DFT results

| Formula | Space group | Method | Result |
|---|---|---|---|
| RbTaSe3 | R3m, #160 | DFT-HSE06 | calculated band gap 0.51 eV |
| Cs2Li2NiO4 | P-1 | r2SCAN+rVV10 | net moment 0.00 μB per atom |
| FeCrO3(PO4) | P1, #1 | r2SCANh | calculated band gap 2.85 eV |
| LiCaAs | Pnma, #62 | r2SCAN+rVV10 | bulk modulus 23 GPa |
| NpCoB4 | Pbam, #55 | DFT-r2SCAN | density 9.77 g/cm³; energy above competing phases -18 meV/atom; cohesive energy 6.17 eV/atom; states at Fermi level 0.43 per eV per atom |
| BaBe(OH)4 | P4bm, #100 | r2SCAN+rVV10 | volume 9.6 Å³ per atom |
| Rb2NaLuF6 | C2/m | DFT-r2SCAN | volume 16.8 Å³ per atom |
| UReB4 | Cmmm, #65 | DFT-r2SCAN | largest atomic moment 1.32 μB; magnetisation 0.00 T; size of the spin polarisation at Fermi level 0.0 %; lead of parallel spins over the best other order -18 meV per magnetic atom |